{"compound": "Ag", "space_group": "Fm-3m", "system": "adsorbed atomic Cl on the (111) surface, unreconstructed, with the A step (close-packed, with a square microfacet), on the vicinal (557) surface with terraces 14.1 Å wide, one Cl per 8.6 Å of step, with Cl at the step, in an fcc hollow, bonded to 1 Ag of the step's edge and 2 Ag of the terrace", "method": "RPBE on rescaled PBEsol geometries", "remark": "not checked against measurements", "E − E(most stable terrace site) [eV]": -0.02}
{"compound": "Mo(110) with adsorbed Zn(C2H5)2F", "method": "rev-vdW-DF2", "remark": "a bond is so stretched that an adsorbate may be little more than its pieces; some starts fell apart, so it may be short-lived", "net charge of the adsorbed species by Bader analysis [e]": -0.92, "ΔΦ_ads at an area of 1.12 nm² per adsorbate [eV]": -0.58, "maximum harmonic vibrational wavenumber of the adsorbate [cm⁻¹]": 2997}
{"compound": "a-HfO2 (6.7 OH/nm²)", "system": "(cyclopentadienyl)tris(dimethylamido)hafnium adsorbed on a full inhibitor layer of ethanol (bound by EtOH + OH* → C2H5O* + H2O; 5.9 per nm²), cell footprint 1.19 nm², gas pressure set to 10 Pa", "method": "transition-state theory on r2SCAN+rVV10", "remark": "not checked against measurements; one patch of a glass that a learned potential made; with estimated vibrations", "log10(θ) at adsorption-desorption equilibrium for the intact molecule, 250 °C, reactions ignored": -8.6}
{"compound": "NH2/H-terminated Si(100)-(2×1) (one of each per dimer, all NH2 on the same side of the dimer row)", "system": "C atom (in C5H8O2; bonded to 3 H and C; one of 2 alike) of reacted acetylacetone (enol) (inserted into a surface Si-Si bond), adsorbate coverage of 0.85 per nm²", "method": "r2SCAN ΔSCF on r2SCAN+rVV10 geometries", "remark": "not checked against measurements; other products may be lower", "ΔBE(C 1s) vs. C bonded to 3 H and C in Hacac(g) (heavy neighbor at 1.49 Å) [eV]": -1.79, "initial-state part of the C 1s shift (relative to C bonded to 3 H and C in gaseous Hacac, 1.49 Å from its heavy neighbour) [eV]": -0.49, "final-state (screening) part of the C 1s shift (relative to C bonded to 3 H and C in gaseous Hacac, 1.49 Å from its heavy neighbour) [eV]": -1.30}
{"compound": "amorphous indium gallium oxide with an atomic In:Ga ratio of 1:1", "system": "O atom (bonded to 2 In; 3.81 Å from the defect) at an O vacancy (charge 0; the missing O was bonded to 3 In; nearest metals In at 1.8 Å, In at 2.0 Å, In at 2.0 Å, Ga at 3.2 Å and In at 3.6 Å)", "method": "HSE06 on r2SCAN geometries", "remark": "such values missed their lab check; a learned potential made the glass", "¹⁷O quadrupole coupling C_Q (eQV_zz/h) [MHz]": 6.13}
{"compound": "wurtzite GaN containing 33.3 at.% indium relative to total cations", "system": "(0001) film, ε_xx = ε_yy = -2%, single SQS cell (Ga32In16N48), lowest unconstrained switching pathway found, 48 f.u. switched", "method": "r²SCAN", "remark": "not checked against measurements", "polarization switching barrier [meV per formula unit]": 110.2}
{"compound": "gaseous BF3(NCMe)", "system": "name: (acetonitrile)trifluoroboron", "method": "ωB97M-V//ωB97X-D3(BJ)", "carbon 2p content of the orbital containing the added electron in the relaxed negative ion [%]": 38, "nitrogen 2p content of the orbital containing the added electron in the relaxed negative ion [%]": 33, "carbon 2s content of the orbital containing the added electron in the relaxed negative ion [%]": 11, "hydrogen 1s content of the orbital containing the added electron in the relaxed negative ion [%]": 5, "share of the attached electron's orbital in the relaxed anion not accounted for by the isolated atoms' occupied shells [%]": 9, "excess-electron orbital RMS radius (optimised anion) [Å]": 1.7}
{"compound": "wurtzite polymorph of ZnO with S substituting for 2.08 of every 100 anions", "system": "Zn48O47S supercell, zero stress, monodomain", "method": "r²SCAN", "remark": "not checked against measurements", "elastic stiffness constant C11 [GPa]": 207, "elastic stiffness constant C12 [GPa]": 126, "elastic stiffness constant C13 [GPa]": 111, "elastic stiffness constant C33 [GPa]": 219, "elastic stiffness constant C44 [GPa]": 38}
{"compound": "reaction ReOBr(g) + e⁻ → ReBr⁻(g) + O(g)", "method": "r2SCAN-D4//ωB97X-D3(BJ)", "remark": "not checked against measurements; includes a large, rough spin-orbit shift", "reaction threshold energy from thermochemistry at 0 K [eV]": 5.38}
{"compound": "two-atom system of uncharged H and Pb in free space", "system": "lowest state found, φ defined by V(r) = (Z_1Z_2e²/4πε_0r)φ(r)", "method": "scalar-relativistic r2SCAN", "remark": "not checked against measurements", "screening function at r = 0.07 Å": 0.521, "screening function at r = 0.1 Å": 0.424, "screening function at r = 0.125 Å": 0.361, "screening function at r = 0.15 Å": 0.309, "screening function at r = 0.2 Å": 0.229, "screening function at r = 0.25 Å": 0.177}
{"compound": "the aqueous oxidation of the Si-H bond of Si(GeH3)(SiH3)2-H (a cluster model of SiGe) by peracetic acid", "system": "3 further explicit waters, etchant at 1 mol/L, one-step oxidation", "method": "ωB97M-V/SMD//B3LYP-D4", "remark": "this method missed its lab check; the change with temperature is unreliable; B3LYP-D4 and ωB97M-V disagree, so the saddle may be misplaced; probably too high, as this functional overestimates saddles with a long O-O bond", "ΔG‡(80 °C, largest rise from reactants or any earlier minimum) [kJ mol⁻¹]": 153.8, "log10 of the per-bond transition state theory rate in s⁻¹ at 80 °C in 1 M etchant": -9.9}
{"compound": "[Sb(OH)5(H2O)] species in an aqueous medium", "system": "octahedral structure, 2S + 1 = 1", "method": "ωB97M-V/SMD//B3LYP-D4 with no outer waters", "E_HOMO [eV]": -11.214, "energy of the lowest unoccupied molecular orbital (which may be diffuse) [eV]": 0.077, "continuum solvation energy [kJ mol⁻¹]": -135.6, "net dipole moment [D]": 5.34}
{"compound": "aqueous equilibrium [AuCl2]⁻ + Cl⁻ ⇌ [AuCl3]²⁻", "method": "r2SCAN-D4/SMD//B3LYP-D4 with no outer waters", "remark": "the same calculation in ωB97M-V/SMD missed its lab check; the method's mean absolute error on like measurements is 8.8 log units", "log K for binding at 25 °C": -10.8}
{"compound": "B on Se's site in free-standing monolayer InSe", "method": "rev-vdW-DF2", "remark": "a lower bound, as the guest's own compounds aren't counted; not checked against measurements", "E_form (neutral, In-rich, α-B reservoir) [eV]": 3.37, "E_form (neutral, Se-rich, α-B reservoir) [eV]": 4.26}
{"compound": "amorphous indium zinc oxide with an atomic In:Zn ratio of 5:1", "system": "O atom (bonded to 4 In; 3.10 Å from the defect) at an O vacancy holding two H (charge +2; as one H on metal and a hydroxyl; the missing O was bonded to 4 In and 1 Zn; nearest metals Zn at 2.0 Å, In at 2.3 Å, In at 2.6 Å, In at 2.7 Å and In at 2.8 Å)", "method": "r²SCAN", "remark": "not checked against measurements; a learned potential made the glass; without the cell's charged background, about 0.2 eV higher per unit of positive charge; with the core hole its sign may differ", "O 1s binding energy shift without final-state effects, relative to the O average in the defect-free film [eV]": 0.07, "initial-state ΔBE(O 1s) vs. the same atom without the defect [eV]": 0.06}
{"compound": "methylated amorphous SiO2 (a model of SiOCH), with 2.8 Si-CH3 and 1.4 OH per nm², carrying the product of O-H* + RuCp2 → O-Ru(C5H5)* + CpH", "system": "reaction Ru(C5H5)* + H2 → RuH(C5H5)* + H* (with that H on an atom that held the fragment), in-plane cell area 1.45 nm²", "method": "HSE06-D3(BJ)//r2SCAN+rVV10", "remark": "not checked against measurements; one patch of a glass that a learned potential made; the slab may have a lower form", "energy barrier with respect to the adsorbed state [eV]": 0.93, "transition-state energy referenced to the reactants at infinite separation [eV]": 0.42, "final-state energy with products adsorbed, relative to reactants at infinite separation [eV]": 0.28}